Simulation summary

With r2SCAN, we obtain for tetragonal Mn₄Pd₄Ge (I4/mmm) (remark: not the ground state) a density ρ of 8.853 g cm⁻³, a ⟨dNN⟩ of 2.709 Å, a length of lattice vector a of 8.300 Å, a c of 3.910 Å and an average distance from the Mn site to its 12 nearest neighbors of 2.754 Å. With r2SCAN, we obtain for rhombohedral GaSiP (R3m) a density ρ of 3.533 g cm⁻³, a ⟨dNN⟩ of 2.325 Å, a length of lattice vector a of 3.839 Å, a c of 28.45 Å and an average distance from the Ga site to its 4 nearest neighbors of 2.372 Å. Calculations on NaAs3 (R-3m) with PBEsol yield a density ρ of 3.102 g cm⁻³, a ⟨dNN⟩ of 2.443 Å, a length of lattice vector a of 5.155 Å, a c of 17.29 Å and a mean first-shell distance ⟨R⟩ for the As site of 2.243 Å. With r2SCAN, we obtain for cubic Ti₂AgGa (Fm3̄m) a density ρ of 6.917 g cm⁻³, a ⟨dNN⟩ of 2.772 Å, a length of lattice vector a of 6.403 Å and an average distance from the Ti site to its 8 nearest neighbors of 2.772 Å. With r2SCAN, we obtain for tetragonal Co₄PdPt₃ (I4/mmm) a density ρ of 14.43 g cm⁻³, a ⟨dNN⟩ of 2.655 Å, a length of lattice vector a of 5.353 Å, a c of 7.448 Å, a mean Pt–neighbor distance (12 nearest neighbors) of 2.662 Å and a mean Pd–neighbor distance (12 nearest neighbors) of 2.662 Å. With r2SCAN, we obtain for cubic Sc₂IrCu (Fm3̄m) (+0.8% biaxial strain in the (110) plane) a density ρ of 8.514 g cm⁻³, a ⟨dNN⟩ of 2.782 Å, a shortest Sc–neighbor distance in the first coordination shell of 2.781 Å, a longest Sc–neighbour distance in the first coordination sphere of 2.814 Å and an εzz (z normal to the (110) plane) of -0.790 %. With r2SCAN, we obtain for orthorhombic NbPt (Pmma) a density ρ of 14.74 g cm⁻³, a ⟨dNN⟩ of 2.789 Å, a length of lattice vector a of 4.625 Å, a lattice parameter b of 2.789 Å, a c of 5.031 Å and an average distance from the Nb site to its 12 nearest neighbors of 2.845 Å. Calculations on cubic ZnPd₂In (Fm3̄m) with r2SCAN yield a density ρ of 10.36 g cm⁻³, a ⟨dNN⟩ of 2.735 Å, a length of lattice vector a of 6.317 Å and an average distance from the Zn site to its 8 nearest neighbors of 2.735 Å. With PBEsol, we obtain for orthorhombic SrCaSn₂O₆ (Imm2) a density ρ of 5.942 g cm⁻³, a ⟨dNN⟩ of 2.125 Å, a length of lattice vector a of 5.685 Å, a lattice parameter b of 7.974 Å, a c of 5.685 Å and an average distance from the Ca site to its 5 nearest neighbors of 2.400 Å. With r2SCAN, we obtain for orthorhombic CsYLuF₇ (Amm2) a density ρ of 5.088 g cm⁻³, a ⟨dNN⟩ of 2.278 Å, a length of lattice vector a of 4.350 Å, a lattice parameter b of 6.935 Å, a c of 11.46 Å and an average distance from the Y site to its 7 nearest neighbors of 2.225 Å. With r2SCAN, we obtain for Nb5Mo3 (Cmmm) a density ρ of 9.203 g cm⁻³, a ⟨dNN⟩ of 2.777 Å, a length of lattice vector a of 9.084 Å, a lattice parameter b of 9.239 Å, a c of 3.235 Å and an average distance from the Nb site to its 8 nearest neighbors of 2.809 Å. With r2SCAN, we obtain for orthorhombic Y₂Co₄SiGeAs₂ (Amm2) a density ρ of 7.166 g cm⁻³, a ⟨dNN⟩ of 2.432 Å, a length of lattice vector a of 5.637 Å, a lattice parameter b of 5.646 Å, a c of 9.670 Å and a mean Si–neighbor distance (5 nearest neighbors) of 2.299 Å. With r2SCAN, we obtain for Cd3PbSeTe3 (R3m) a density ρ of 5.785 g cm⁻³, a ⟨dNN⟩ of 2.831 Å, a length of lattice vector a of 4.565 Å, a c of 48.02 Å and an average distance from the Pb site to its 4 nearest neighbors of 3.095 Å. Calculations on monoclinic Cu₂Ge₄Sb₅As (Cm) with r2SCAN yield a density ρ of 5.713 g cm⁻³, a ⟨dNN⟩ of 2.492 Å, a length of lattice vector a of 7.327 Å, a lattice parameter b of 12.63 Å, a c of 7.325 Å and a conventional unit-cell parameter β of 109.2 degrees. Calculations on orthorhombic Zr₂TiGeO₈ (Pmmm) with r2SCAN yield a density ρ of 5.191 g cm⁻³, a ⟨dNN⟩ of 1.991 Å, a length of lattice vector a of 3.092 Å, a lattice parameter b of 6.671 Å, a c of 6.682 Å and a mean Zr–neighbor distance (6 nearest neighbors) of 2.060 Å. Calculations on rhombohedral Ca₂SSe (R3m) with r2SCAN yield a density ρ of 3.177 g cm⁻³, a ⟨dNN⟩ of 2.891 Å, a length of lattice vector a of 4.047 Å, a c of 21.14 Å and an average distance from the Ca site to its 6 nearest neighbors of 2.927 Å.